First-principles data

GGA-PBEsol predicts that TiSi2O6 (C2) (-1% biaxial strain in the (100) plane) has a mean atomic volume of 14.5 Å^3/atom.
GGA-PBE gives tetragonal Sn3C2Ge (I-4m2) (uniaxial [110] strain of +2%) a mean atomic volume of 21.1 Å^3/atom.
GGA-PBE gives monoclinic TaSnS4 (P2/m) (in the unit cell of TaPtS4) a density of states N(E) averaged over approximately E_F ± 0.2 eV of 0.385 states/eV per atom.
GGA-PBE gives tetragonal calcium ruthenium trioxide (CaRuO3) (I4/mcm) a ΔE_f of -1.79 eV atom⁻¹.
HSE gives rhombohedral Zn2AsBr (R3m) a computed band gap E_g of 0.29 eV.
r²SCAN predicts that ZnIn5 (R32) has a ΔE_f of 0.09 eV atom⁻¹.
GGA-PBE predicts that orthorhombic Ti2N2O (Cmc2_1) has a B_0 of 101 GPa.
PET-OMAD-S (machine-learned potential) gives Ge7Si (P3m1) a G_Hill of 41.97 GPa, an isotropic Young's modulus in the Voigt–Reuss–Hill (VRH) scheme of 104.4 GPa, a second-order elastic constant C11 of 128.0 GPa, a second-order elastic constant C12 of 43.69 GPa, a second-order elastic constant C13 of 32.46 GPa and a second-order elastic constant C33 of 139.2 GPa.